{"compound": "Mn7Ru3", "space_group": "P2_1", "method": "r2SCAN", "K_0 [GPa]": 126}
{"compound": "Rb2CuTaS4", "space_group": "Fddd", "method": "r2SCAN+rVV10", "K_0 [GPa]": 23}
{"compound": "NbSe2 (niobium diselenide)", "space_group": "P-6m2", "method": "r2SCAN+D4", "K_0 [GPa]": 41, "measured": "NbSe2 (P63/mmc): bulk modulus = 41 GPa"}
{"compound": "ordered MgSn0.5Ge0.5P2", "space_group": "I-4", "method": "r2SCAN", "K_0 [GPa]": 67}
{"compound": "Ta4Ga2C", "space_group": "Pbam", "method": "r2SCAN", "K_0 [GPa]": 201}
{"compound": "ScGeO", "space_group": "P4/nmm", "method": "r2SCAN", "K_0 [GPa]": 108}
{"compound": "CaScO(BO3)", "space_group": "Pnma", "method": "r2SCAN", "K_0 [GPa]": 122}
{"compound": "Ag3SiTe4", "space_group": "I-42m", "method": "r2SCAN+rVV10", "K_0 [GPa]": 50}
{"compound": "LaRh2Ge", "space_group": "Cmcm", "method": "r2SCAN", "K_0 [GPa]": 133}
{"compound": "α-LiBi", "method": "r2SCAN", "K_0 [GPa]": 38}
{"compound": "La2SbO", "space_group": "P4/nmm", "method": "r2SCAN", "K_0 [GPa]": 75}
{"compound": "Zr3TiN4", "space_group": "Cmmm", "method": "r2SCAN", "K_0 [GPa]": 264}
{"compound": "Zn7Pd(O2)8", "space_group": "R-3", "method": "r2SCAN", "K_0 [GPa]": 162}
{"compound": "RbIn3O5", "space_group": "Pnma", "method": "r2SCAN", "K_0 [GPa]": 85}
{"compound": "Zr2AuSb3", "space_group": "P-4m2", "method": "r2SCAN", "K_0 [GPa]": 102}
{"compound": "Bi7ZrSb24Se48", "space_group": "Cm", "method": "r2SCAN+rVV10", "K_0 [GPa]": 30}